Calculated properties

Sc₂As₂STe₅ (R3m) | rVV10 | reciprocal of the direction-averaged inverse hole effective mass 0.282 mₑ
TiSe (Pnma) | HSE06 hybrid DFT | electronic density of states near the Fermi level (within about 0.4 eV) 0.370 states/eV per atom
Ba₂HFBr₂ (P4̄m2) | DFT (PBEsol) | formation energy per atom -2.40 eV per atom
ScBiSbInO6 (R3), at 8 GPa | DD-PBE0 | calculated minimum direct band gap 4.091 eV
CrTi₅ (P4/mmm) | HSE06 hybrid DFT | formation energy per atom 0.27 eV per atom
CdMgRb₂As₂ (P4̄m2) | PET-OMAD-S (machine-learned potential) | frequency of the lowest Γ-point optical mode (negative values denote imaginary frequencies) 68.52 cm⁻¹
Rh₆LiSi₄ (P6̄m2) | PET-MAD-S 1.6 (machine-learned potential) | formation energy per atom -0.79 eV per atom
Si6MoWCo4 (I4/mmm) | HSE06 hybrid DFT | electronic density of states near the Fermi level (within about 0.4 eV) 0.434 states/eV per atom